DFT results

PET-OMat-S (machine-learned potential) predicts that rhombohedral Pb3Ge2S2Se3 [#160] has a heat of formation of -0.40 eV/atom. LDA gives tetragonal SnHgAs2 [#122] a heat of formation of 0.00 eV/atom. r2SCAN gives CuAgCoBr4 [I-4] a heat of formation of -0.61 eV/atom. WC predicts that tetragonal Sn2Al4TeS [#82] (remark: doubtful: it includes the strain energy of another functional's geometry) has a heat of formation of -0.17 eV/atom. r2SCAN predicts that rhombohedral Zn3BeSTe3 [#160] has a heat of formation of -0.60 eV/atom. PBEsol gives Ca4Zr3PbO12 [Im-3m] a heat of formation of -2.77 eV/atom. LDA predicts that hexagonal Nb5Ti [#187] has a heat of formation of 0.18 eV/atom. r2SCAN predicts that tetragonal Y2La2Ge2O [#139] has a heat of formation of -1.59 eV/atom. r2SCAN gives trigonal Zn2Si [#164] a heat of formation of 0.28 eV/atom. PBEsol gives V3Ta2MoC6 [P4mm] a heat of formation of -0.45 eV/atom. PET-MAD-S 1.6+D3(BJ) (machine-learned potential) gives orthorhombic Rb2Cs2TeHI [#44] a heat of formation of -1.15 eV/atom. r2SCAN+D3(BJ) predicts that tetragonal Al3PAs2 [#119] has a heat of formation of -0.64 eV/atom. SevenNet-0 (machine-learned potential) predicts that hexagonal YKO2 [#194] has a heat of formation of -2.78 eV/atom. PET-OMAD-S (machine-learned potential) predicts that CdRh2Zn [Fm-3m] has a heat of formation of -0.16 eV/atom. PBEsol predicts that MgZrSb [P4/nmm] has a heat of formation of -0.59 eV/atom. r2SCAN gives tetragonal TaHfYO6 [#102] a heat of formation of -3.57 eV/atom. r2SCAN+rVV10 predicts that rhombohedral AlB4N5 [#160] (remark: doubtful: it includes the strain energy of another functional's geometry) has a heat of formation of -1.23 eV/atom. PET-OMat-S (machine-learned potential) predicts that trigonal CuLa2 [#164] has a heat of formation of 0.04 eV/atom. vdW-DF2 gives TaVGe [P4/nmm] (remark: doubtful: it includes the strain energy of another functional's geometry) a heat of formation of -0.07 eV/atom. PBEsol gives Mg2HgZnSe4 [P3m1] a heat of formation of -0.81 eV/atom. PET-MAD-S 1.6+D3(BJ) (machine-learned potential) gives trigonal Ga3In3Sb4As2 [#156] a heat of formation of -0.21 eV/atom. MACE-MPA-0+D3(BJ) (machine-learned potential) gives BeCd2O3 [Imm2] a heat of formation of -1.62 eV/atom. r2SCAN+D3(BJ) predicts that monoclinic La3SrBa2N3O3 [#8] has a heat of formation of -2.20 eV/atom. r2SCAN gives orthorhombic W2Hf2N3 [#44] a heat of formation of -0.88 eV/atom. r2SCAN+rVV10 predicts that MgMn2O3 [Immm] (remark: not the ground state) has a heat of formation of -2.25 eV/atom. PET-OMAD-S (machine-learned potential) predicts that ZrTiPt2Si2 [P-4m2] has a heat of formation of -1.01 eV/atom. AM05 gives tetragonal Zn3MgTe4 [#115] (remark: doubtful: it includes the strain energy of another functional's geometry) a heat of formation of -0.50 eV/atom. rSCAN predicts that tetragonal Ru2TiP2 [#139] has a heat of formation of -0.72 eV/atom. LDA gives orthorhombic TiHf2GeO8 [#65] (remark: doubtful: it includes the strain energy of another functional's geometry) a heat of formation of -3.20 eV/atom. r2SCAN+rVV10 gives monoclinic InAgCu [#9] a heat of formation of 0.01 eV/atom. r2SCAN predicts that rhombohedral AlGaSe3 [#155] has a heat of formation of -0.70 eV/atom. BLYP gives tetragonal Rb2SeCl4IBr [#107] a heat of formation of -1.04 eV/atom.